DFT results

- tetragonal SrTiO3 (space group I4/mcm), vacancy of Ti next to interstitial H, charge -3, C1 but nearly Cs symmetry: PBEsol at r2SCAN's lattice (remark: the perfect host has unstable modes in r2SCAN) d(H–O) at the defect 0.987 angstrom, H···O distance from the defect H atom to the nearest acceptor it points toward 2.153 angstrom
- anatase TiO2 (space group I41/amd), Y on Ti's site next to interstitial H, charge 0, C1 but nearly Cs symmetry: PBEsol at r2SCAN's lattice d(H–O) at the defect 0.986 angstrom, H···O distance from the defect H atom to the nearest acceptor it points toward 2.042 angstrom
- wurtzite BeO (space group P63mc), vacancy of Be next to interstitial H, charge -1, Cs symmetry: RPBE at r2SCAN's lattice d(H–O) at the defect 1.004 angstrom, H···O distance from the defect H atom to the nearest acceptor it points toward 2.069 angstrom
- cubic yttrium sesquioxide, H–H complex (H_i–H_i), defect charge 0, C1 point symmetry: PBEsol at r2SCAN's lattice (remark: the structure may be metastable in r2SCAN) defect bond length d_H-O (shortest) 1.002 angstrom, H···O distance to the nearest acceptor faced by the defect's H nearest to O 1.929 angstrom, defect bond length d_H-Y (shortest) 2.204 angstrom